Computed values

bare Si(100), with buckled dimers (p(2×2)), Ti atom (in C6H18N3Ti; bonded to 3 N, and to Si of the surface) of the adsorbed product of the step Ti(NMe2)4 → Ti(NMe2)3* + NMe2*, coverage 0.85 per nm²
functional: PBEsol ΔSCF on r2SCAN+rVV10 geometries
remark: its lab check passed, but had no case like this; its calibration, in a metal, may not carry over; the product may have lower forms; less sure, as electrons probably drifted into a level that the hole pulls down; less sure for a transition metal in a compound
Ti 2p3/2 core-level binding energy (CLBE, from the surface's pre-adsorption vacuum level, aligned to one measured peak): 460.41 eV